{"formula": "Mg2ZnCdS3Se", "sg": "P4/mmm", "xc": "AM05", "volume [Å³ per atom]": 18.9}
{"formula": "In5Al2N3As4", "sg": "R3m", "case": "Sn_In defect (site 5 of 5), 1 out of 15", "xc": "r2SCAN", "a [Å]": 3.896, "unit cell dimension c [Å]": 67.29, "mean dopant–nearest-neighbour distance [Å]": 2.088, "relative change in mean atomic volume [%]": 0.640}
{"formula": "D019 WIr3", "case": "Ni_Ir defect, 1 out of 18", "xc": "r2SCAN", "substitutional energy [eV]": 0.57}
{"formula": "YZn6Ga2", "sg": "P4/mmm", "case": "V_Y× defect, 36 atoms per supercell, pure elements as reference", "xc": "LDA", "remark": "doubtful: it includes the strain energy of another functional's geometry", "energy of formation [eV]": 3.37}
{"formula": "NaAu3Co4O8", "sg": "Imm2", "xc": "PBEsol", "remark": "doubtful: the cell and its end members may not have kept one structure", "mixing enthalpy with respect to P63/mmc AuCoO2 and P63/mmc NaCoO2 [meV per atom]": 46.65}
{"formula": "LaFeCoB2", "sg": "I-4m2", "case": "Fe_Co× defect, supercell of 25 atoms", "xc": "HSE06", "density of states within about 0.4 eV of the Fermi energy [states/eV per atom]": 0.367}
{"formula": "Bi2Ti2O7", "sg": "C2/m", "xc": "r2SCAN", "me* [m_0]": 1.07}
{"formula": "In2Te", "sg": "P-3m1", "case": "Bi_Te defect, 1 out of 9", "xc": "r2SCAN+SOC", "remark": "doubtful", "density of states within about 0.4 eV of the Fermi energy [states/eV per atom]": 0.267}
{"formula": "Mg3N2", "sg": "R-3c", "case": "(11-20) surface, 8.1 Å film", "xc": "r2SCAN", "electron affinity χ [eV]": 2.19}
{"formula": "Sr2PtNiO6", "sg": "R-3", "case": "(11-20) slab, film thickness 8.3 Å", "xc": "PBEsol", "surface energy γ [J/m2]": 1.10}
{"formula": "rock-salt CdSe", "case": "Co_Cd defect, 1 out of 16", "xc": "HSE06", "remark": "doubtful: it includes the strain energy of another functional's geometry", "substitutional energy [eV]": 1.56}
{"formula": "TiVC2", "sg": "P63/mmc", "case": "(11-20) surface, 6.0 Å film", "xc": "HSE06", "remark": "doubtful: it includes the strain energy of another functional's geometry", "surface energy γ [J/m2]": 3.33}
{"formula": "HfZrV4", "sg": "F-43m", "case": "v_Hf× defect, 24 atoms per supercell, pure elements as reference", "xc": "LDA", "remark": "doubtful: it includes the strain energy of another functional's geometry", "energy of formation [eV]": 3.45}
{"formula": "NbPd7", "sg": "I4/mmm", "case": "(100) slab, film thickness 5.9 Å", "xc": "r2SCAN+SOC", "density of states within about 0.2 eV of the Fermi energy [states/eV per atom]": 0.834}
{"formula": "HfTi4Te10", "sg": "P-3m1", "case": "S_Te defect (site 5 of 5), 1 out of 30", "xc": "HSE06+D3(BJ)", "density of states within about 0.4 eV of the Fermi energy [states/eV per atom]": 0.315}
{"formula": "ScAgP2Se6", "sg": "P-31c", "case": "sheet, 3 layers", "xc": "r2SCAN+D3(BJ)-ATM", "calculated lowest direct band-gap energy E_dir [eV]": 1.875}